At the r²SCAN+rVV10 level, a lone Bi ad-atom directly on MgO(100), with no layer in between (remark: this method missed its lab check on metal adatoms) shows an E<sub>b</sub> of the adatom relative to the free atom (negative = bound) of -0.406 eV. At the r²SCAN+rVV10 level, Ni₁ on H-passivated diamond(111) (one H per top C atom) (remark: this method missed its lab check on metal adatoms; it has partly or wholly broken a bond of the surface) shows an E<sub>b</sub> of the adatom relative to the free atom (negative = bound) of -0.914 eV. At the RPBE level, a lone P ad-atom on Cu(110) (remark: not checked against measurements) shows an E<sub>b</sub> of the adatom relative to the free atom (negative = bound) of -4.205 eV. At the RPBE level, a lone Hf ad-atom on Al(100) (remark: the same calculation in r2SCAN+rVV10 missed its lab check on metal adatoms) shows an E<sub>b</sub> of the adatom relative to the free atom (negative = bound) of -4.331 eV.